GaCr3HfSe8 (space group R3m)
functional: r2SCAN and PBEsol+U
ε(0): 15

orthorhombic antiperovskite Ca3GeO (space group Pnma)
functional: r2SCAN
ε(0): 29

Ba2AuP (space group Fm-3m)
functional: r2SCAN and r2SCAN+rVV10
ε(0): 32

BiAs2S4 (space group P1)
functional: r2SCAN and r2SCAN+rVV10
ε(0): 26

V3S5 (space group P1)
functional: r2SCAN+U and PBEsol+U
ε(0): 37

LiMo2O5(AsO4) (space group Pmmn)
functional: r2SCAN
ε(0): 8

LiP (space group P21/c)
functional: r2SCAN
ε(0): 16

In4Sn3O12 (space group P1)
functional: r2SCAN
ε(0): 18

CuCoSnS4 (space group Imma)
functional: r2SCAN
ε(0): 15

La3FeGaS7 (space group P63)
functional: r2SCAN and HSE06
ε(0): 18

MgCdZn2Te4 (space group I-42m)
functional: r2SCAN and r2SCAN+rVV10
ε(0): 10

Zn3BeTe4 (space group P-43m)
functional: r2SCAN and r2SCAN+rVV10
ε(0): 10

HgCdS2 (space group I-42d)
functional: r2SCAN and r2SCAN+rVV10
ε(0): 14

CaMg2CrN4 (space group Pmn21)
functional: r2SCAN
ε(0): 12

hexagonal LaCl3
functional: r2SCAN and r2SCAN+rVV10
ε(0): 9
lab value: static permittivity 8.02 (hexagonal, single crystal, in the basal plane, 82 K, IR reststrahlen reflection fit)

La2Be2GeO7 (space group P-421m)
functional: r2SCAN
ε(0): 13